The (V_C–N_C) defect complex in diamond (carbon) (charge -2, nearly C3v symmetry) was studied in RPBE at r2SCAN's lattice, where its average N–C bond length over 3 bonds to the defect N equals 1.474 Å.